Simulation summary

## SrZn3Ga in I-4m2, (112) surface
r2SCAN meta-GGA results
workfunction: 3.44 eV

## cubic Ir2BeSi in Fm-3m, (110) facet
r2SCAN meta-GGA results
workfunction: 5.33 eV